{"formula": "BeGaB", "sg": "F-43m", "xc": "DFT-r2SCAN", "ρ [g/cm³]": 4.83, "signed distance to the hull of all other phases (positive above) [meV per atom]": 200, "cohesive energy [eV/atom]": 4.13, "D(E_F) [per eV per atom]": 0.04}
{"formula": "Au2Be", "sg": "Pnnm", "xc": "DFT-r2SCAN", "ρ [g/cm³]": 14.74, "signed distance to the hull of all other phases (positive above) [meV per atom]": 93, "cohesive energy [eV/atom]": 3.57, "D(E_F) [per eV per atom]": 0.18}
{"formula": "orthorhombic Cu2Ge3As2Te2", "sg": "No. 36", "xc": "r2SCAN+rVV10", "ρ [g/cm³]": 5.81, "signed distance to the hull of all other phases (positive above) [meV per atom]": 25, "cohesive energy [eV/atom]": 3.56, "D(E_F) [per eV per atom]": 0.02}
{"formula": "Na3CaB6C6", "sg": "P312", "xc": "DFT-r2SCAN", "ρ [g/cm³]": 2.44, "signed distance to the hull of all other phases (positive above) [meV per atom]": 107, "cohesive energy [eV/atom]": 5.66, "D(E_F) [per eV per atom]": 0.15}
{"formula": "orthorhombic Y2Zr2O7", "sg": "No. 40", "xc": "DFT-r2SCAN", "ρ [g/cm³]": 5.48, "signed distance to the hull of all other phases (positive above) [meV per atom]": 40, "cohesive energy [eV/atom]": 7.39}
{"formula": "hexagonal TiBeSi", "sg": "No. 194", "xc": "DFT-r2SCAN", "ρ [g/cm³]": 3.74, "signed distance to the hull of all other phases (positive above) [meV per atom]": 36, "cohesive energy [eV/atom]": 4.94, "D(E_F) [per eV per atom]": 0.24}
{"formula": "C15 TiFe2", "xc": "DFT-r2SCAN", "ρ [g/cm³]": 6.67, "signed distance to the hull of all other phases (positive above) [meV per atom]": -70, "cohesive energy [eV/atom]": 4.89, "D(E_F) [per eV per atom]": 0.70}
{"formula": "tetragonal Sr3V2WO9", "sg": "No. 123", "xc": "DFT-r2SCAN", "ρ [g/cm³]": 6.44, "signed distance to the hull of all other phases (positive above) [meV per atom]": 26, "cohesive energy [eV/atom]": 6.15, "D(E_F) [per eV per atom]": 0.32}
{"formula": "TlBi3Te2I6", "sg": "C2", "xc": "r2SCAN+rVV10", "ρ [g/cm³]": 6.12, "cohesive energy [eV/atom]": 2.44}
{"formula": "AcN", "sg": "P63mc", "xc": "DFT-r2SCAN", "ρ [g/cm³]": 8.02, "cohesive energy [eV/atom]": 5.45}
{"formula": "SrLaAlTiO6", "sg": "F-43m", "xc": "DFT-r2SCAN", "ρ [g/cm³]": 5.81, "signed distance to the hull of all other phases (positive above) [meV per atom]": 12, "cohesive energy [eV/atom]": 6.63}
{"formula": "orthorhombic HoCuO3", "sg": "No. 62", "xc": "r2SCAN+U", "ρ [g/cm³]": 8.27, "signed distance to the hull of all other phases (positive above) [meV per atom]": 62}
{"formula": "hexagonal Ti2TaVC4", "sg": "No. 194", "xc": "DFT-PBEsol", "ρ [g/cm³]": 7.92, "signed distance to the hull of all other phases (positive above) [meV per atom]": 29, "D(E_F) [per eV per atom]": 0.10}
{"formula": "tetragonal ZnGa2GeP4", "sg": "No. 121", "xc": "r2SCAN+rVV10", "ρ [g/cm³]": 4.19, "signed distance to the hull of all other phases (positive above) [meV per atom]": 1, "cohesive energy [eV/atom]": 3.65}
{"formula": "hexagonal Re2C", "sg": "No. 194", "xc": "r2SCAN+rVV10", "ρ [g/cm³]": 18.41, "signed distance to the hull of all other phases (positive above) [meV per atom]": 234, "cohesive energy [eV/atom]": 7.77, "D(E_F) [per eV per atom]": 0.32}
{"formula": "monoclinic AlSbO4", "sg": "No. 13", "xc": "DFT-r2SCAN", "ρ [g/cm³]": 5.89, "signed distance to the hull of all other phases (positive above) [meV per atom]": 11, "cohesive energy [eV/atom]": 5.22}